Computed values

crystal & space group & system & theory & remark & result \\
\hline
Ti3Pd4 & R-3 & cobalt substitutional on palladium (Co_Pd) (8-fold site), 1 out of 16 & PBEsol & - & energy of substitution 0.19 eV \\
TaAt4 & C2/m & - & PET-MAD-S 1.6+D3(BJ) (machine-learned potential) & - & ΔEf -0.45 eV per atom \\
KNCO & R3m & - & r2SCAN+rVV10 & - & calculated bandgap energy 4.79 eV \\
SrHN (110) surface & I4mm & film thickness 15.9 Å & r2SCAN+SOC & - & ionization potential (IP) 2.35 eV \\
Y2CuCo3Ge4 & P-4m2 & neutral cobalt-site vacancy (V_Co) (5-fold site), 30-atom simulation cell & PBEsol & doubtful & net spin magnetization integrated over the cell 2.257 μ_B \\
Pt8In & I4/mmm & (001) surface, 5.9 Å film & PBEsol & - & DOS within ~0.2 eV of EF 1.178 states/eV per atom \\
TaGa2Al (100) surface & I4/mmm & film thickness 11.4 Å & PET-OMAD-S (machine-learned potential) & - & surface energy σ 1.65 J m-2 \\
InAlGa6Sb8 & Pm & middle impurity pair & HSE06 & - & shortest Al–Al distance 6.232 angstrom \\